Calculated properties

Ti₅VAg₈ in Cmmm, biaxial ε∥ = +1.2%, (001) plane
functional: PBEsol
remark: not the ground state
lattice constant a: 4.688 Å
lattice constant b: 21.52 Å
lattice constant c: 4.598 Å
density: 8.255 g/cm³
mean distance to the nearest neighbour: 2.752 Å
shortest distance from Ti to its first shell of neighbours: 2.737 Å

Pd6AuCu2Sn3 in Pmmm, -0.75% biaxial strain in the (010) plane
functional: r²SCAN
lattice constant a: 3.842 Å
lattice constant b: 4.092 Å
lattice constant c: 12.05 Å
density: 11.56 g/cm³
mean distance to the nearest neighbour: 2.751 Å
shortest distance from Cu to its first shell of neighbours: 2.729 Å